Simulation summary

DFT (PBEsol) run on Li₃AgSn₂O₆ (#4) (remark: doubtful) finished: hole mass (harmonic mean over directions) = 5.119 m_e
PBEsol+D3(BJ) run on GaAl4N5 (I-4) (remark: doubtful) finished: hole mass (harmonic mean over directions) = 0.618 m_e
DFT (r2SCAN) run on SrCa₂TeSe₂ (#8) finished: hole mass (harmonic mean over directions) = 0.428 m_e, energy of mixing from SrCa2Te3 and SrCa2Se3 in the P-3m1 structure = 25.32 meV/atom
GFN1-xTB (tight binding) run on Ag₂HgI₄ (#111) finished: hole mass (harmonic mean over directions) = 0.969 m_e
MS0 run on Be3Hg2ZnTe6 (P3m1) finished: hole mass (harmonic mean over directions) = 0.207 m_e
DFT (r2SCAN) run on Ag4Zn2Si2Se5S3 (P1) finished: hole mass (harmonic mean over directions) = 0.650 m_e, shear modulus (Hill average) = 18.74 GPa, Young's modulus (Hill average) = 50.87 GPa, highest zone-centre vibration of the computed cell = 493.4 cm⁻¹, energy of mixing from Ag2ZnSiS4 and Ag2ZnSiSe4 in the Pc structure = -0.805 meV/atom, Poisson's ratio (Hill average) = 0.357
r2SCAN+SOC run on rock-salt CsF (Fm-3m), +0.75% biaxial strain in the (001) plane (remark: doubtful) finished: hole mass (harmonic mean over directions) = 1.890 m_e
DFT (r2SCAN) run on Cu₂GaAlO₄ (#58) (remark: doubtful: two programs disagree under PBEsol) finished: hole mass (harmonic mean over directions) = 4.216 m_e
r2SCAN-L run on Ba₂SnS₄ (#40) finished: hole mass (harmonic mean over directions) = 0.915 m_e
DFT (r2SCAN) run on K2CoO2F (P-3m1) (remark: doubtful) finished: hole mass (harmonic mean over directions) = 6.830 m_e
TASK run on In₅P₃As₂ (#119) finished: hole mass (harmonic mean over directions) = 0.166 m_e
hybrid DFT (HSE06) run on Cu₂ZnIn₂Se₅ (#8) finished: hole mass (harmonic mean over directions) = 0.294 m_e
DFT (r2SCAN) run on ScGaF6 (Fm-3m) (remark: doubtful) finished: hole mass (harmonic mean over directions) = 3.066 m_e
DFT (r2SCAN) run on MgGa₂O₃Se (#1) (remark: doubtful) finished: hole mass (harmonic mean over directions) = 1.937 m_e
vdW-DF3-opt1 run on InSiTe₃ (#148) (remark: doubtful) finished: hole mass (harmonic mean over directions) = 0.386 m_e
DFT (PBEsol) run on Ca₂HgZnSe₄ (#160) finished: hole mass (harmonic mean over directions) = 0.230 m_e
r2SCAN+rVV10 run on CsBeAs (#187) (remark: doubtful) finished: hole mass (harmonic mean over directions) = 0.375 m_e
TPSS run on GaAl2B2P5 (R3m) finished: hole mass (harmonic mean over directions) = 0.361 m_e
DFT (r2SCAN) run on CuInSiO₄ (#74) finished: hole mass (harmonic mean over directions) = 1.236 m_e
DFT (PBEsol) run on AsNbO₄ (#36) (remark: doubtful) finished: hole mass (harmonic mean over directions) = 1.932 m_e
AM05 run on GaB4As5 (Cm) finished: hole mass (harmonic mean over directions) = 0.237 m_e
DFT (PBEsol) run on Ba₂SrTeS₂ (#8) finished: hole mass (harmonic mean over directions) = 0.472 m_e, shear modulus (Hill average) = 23.19 GPa, Young's modulus (Hill average) = 58.43 GPa, highest zone-centre vibration of the computed cell = 215.6 cm⁻¹, energy of mixing from Ba2SrS3 and Ba2SrTe3 in the P-3m1 structure = 49.97 meV/atom, Poisson's ratio (Hill average) = 0.260
DFT (PBEsol) run on CsK₂Br₃ (#164) finished: hole mass (harmonic mean over directions) = 1.391 m_e, shear modulus (Hill average) = 7.13 GPa, Young's modulus (Hill average) = 18.31 GPa, elastic constant C11 = 22.64 GPa, elastic constant C12 = 7.90 GPa
DFT (PBEsol) run on CsAg₂F₃ (#71) (remark: doubtful) finished: hole mass (harmonic mean over directions) = 1.920 m_e